DFT results

trigonal CrCdAlF$_6$ [P312, trigonal]; HSE06 (remark: doubtful: two programs disagree under PBEsol); c-axis lattice parameter: 5.377 Å; mean distance between the aluminum site and the 6 closest atoms: 2.644 Å